DFT results

* amorphous InGaZnO4 (cooled at 270 K/ps), Ga atom (bonded to 4 O; to 5 O without the defect; 2.07 Å from the defect) at an O vacancy (charge +2; the missing O was bonded to 2 Ga and 1 Zn; nearest metals Ga at 2.1 Å, Ga at 2.7 Å, Zn at 2.7 Å, Ga at 3.4 Å and Zn at 3.9 Å): LAK on r2SCAN geometries (remark: such values missed their lab check; a learned potential made the glass) quadrupole interaction constant C_Q of the ⁷¹Ga nucleus 10.4 MHz
* a-InGaZnO (In:Ga:Zn = 1:2:1), Ga atom (bonded to 4 O; 2.93 Å from the defect) at an O vacancy (charge +2; the missing O was bonded to 2 Ga and 1 Zn; nearest metals Zn at 2.1 Å, Ga at 2.7 Å, Ga at 2.9 Å, Ga at 3.3 Å and Ga at 3.3 Å): r²SCAN (remark: such values missed their lab check; a learned potential made the glass; includes a lasting rearrangement of the glass) quadrupole interaction constant C_Q of the ⁷¹Ga nucleus -34.0 MHz, asymmetry parameter η of the electric field gradient tensor 0.49